Calculated properties

third transition state of the Al-O bond rupture mechanism in the wet etching of Al2O3 by aqueous HF2⁻ (cluster model AlCl2(H2O)-OAl(OH)2(H2O)), 3 further explicit waters, etchant at 1 mol/L, a path on which the metal first binds the new group; at this point: Al-O breaks by ωB97M-V/SMD//B3LYP-D4 → Al-O Wiberg bond order (bond to the leaving group) 0.09, charge of the central Al in Knizia's intrinsic atomic orbital scheme 1.26 e, IAO atomic charge on the departing O atom -0.91 e
amorphous Ga-Zn-O with Ga:Zn = 1:2, O atom (bonded to 2 Ga and 1 Zn; 2.82 Å from the defect) at an O vacancy holding two H (charge +2; as one H on metal and a hydroxyl; the missing O was bonded to 1 Ga and 3 Zn; nearest metals Zn at 1.7 Å, Zn at 2.0 Å, Zn at 2.9 Å, Ga at 3.0 Å and Zn at 3.1 Å) by HSE06 on r2SCAN geometries (remark: such values missed their lab check; a learned potential made the glass; includes a lasting rearrangement of the glass) → ¹⁷O C_Q 5.35 MHz